First-principles data

With r2SCAN+rVV10, we obtain for the etch step (*O)3SiF + HCl(g) + NH3(g) → (*O)2SiClF + *OH + NH3(g) (HCl breaking the Si-O back bond, with NH3 as the proton's relay) on amorphous SiO2 with a surface OH density of 4.1 nm⁻² (attack on the 1.63 Å bond of the Si with pre-reaction bonds to F (1.58 Å) and O (1.60, 1.61, 1.63 Å), in a cell of 1.45 nm²) (remark: this method missed its lab check on barriers; a higher saddle may lie on the way; a proton is already shared or passed in the adsorbed state; one patch of a glass that a learned potential made; one site of one small amorphous model; the reference surface relaxed to a lower form; the saddle covers only a later part of the step; the surface is metastable, as it has a lower form) an Ea (from the adsorbed state) of 1.54 eV.